Calculated properties

La5Y11O24 (P1) | r2SCAN (remark: signs depend on the cell's orientation) | piezoelectric strain coefficient (d31): -0.1 pC/N | piezoelectric strain coefficient (d32): 0.1 pC/N | piezoelectric strain coefficient (d33): 0.7 pC/N | piezoelectric strain coefficient (d34): -1.2 pC/N | piezoelectric strain coefficient (d35): -0.5 pC/N | piezoelectric strain coefficient (d36): 0.0 pC/N